PBE0 predicts that Ba4Li3AgHf2S10 (P1) (remark: doubtful: it includes the strain energy of another functional's geometry) has an E_mix (ref. Ba2Li2HfS5 and Ba2Ag2HfS5, both C2/m) of -0.169 meV atom⁻¹.